PuO2 in Fm-3m, cubic, neutral Li_i center, O-rich limit, 24-atom supercell; r²SCAN (remark: doubtful: it includes the strain energy of another functional's geometry); formation energy E_f -1.05 eV
Cu2Al2STe3 in C2, monoclinic, P_S center, 1/4 substitution; HSE06; calculated widest DOS gap near the Fermi level EF 1.841 eV; calculated energy gap between occupied and unoccupied states 0.000 eV
WSTe in F-43m, (001) surface, 15.2 Å film; HSE12s (remark: doubtful: it includes the strain energy of another functional's geometry); specific surface energy 0.38 J/m^2
ST12 Ge, (1 0 0) face, H-passivated thin film, t = 11.9 Å; HSE06; ionization potential 5.20 eV